Crystal  Space group  System  Theory  Remark  Binding energy of interstitial P to the vacancy (positive if they attract, without zero-point energy) [eV]  Binding energy of interstitial P to the vacancy (positive if they attract, with zero-point energy from r2SCAN) [eV]
MoSi$_2$ (molybdenum disilicide)  No. 139  bound P–vacancy pair, with the vacancy on the Mo site,, phosphorus with 7 Si and 1 Mo in its coordination shell  RPBE on rescaled r²SCAN geometries  not checked against measurements  3.74  3.76